Computed values

Sc4PAsSb2 in P2/m, Te substituting for As, 1 in 4
functional: PBEsol
energy of substitution: 0.3 eV

orthorhombic Sn₃Ge₂ in F222, antimony-on-tin substitution (Sb(Sn)) (site 2 of 3), on 1 of 18 sublattice sites
functional: PBEsol
D(E) averaged from about 0.4 eV below to about 0.4 eV above EF: 0.187 states/eV per atom